First-principles data

Crystal & Symmetry & System & Functional & Remark & net magnetic moment of the simulation cell (spin only) [μB] & Highest spin moment of any atom [μB] \\
\hline
rhombohedral KYIn₂Cl₆ & R3 & Sr_Y defect, sublattice concentration 1/4 & DFT-LDA & - & 0.990 & 0.333 \\
InAsS3 & Pnma & Si substituting for As, 1 in 8 & r2SCAN+D3(BJ) & doubtful & 0.333 & 0.037 \\
ZnN6 & C2 & Bi substituting for Zn, 1 in 6 & AM05 & - & 0.999 & 0.511 \\
In2GeSiO7 & Cm & neutral Si vacancy, 44-atom cell & r2SCAN meta-GGA & - & 2 & 0.755 \\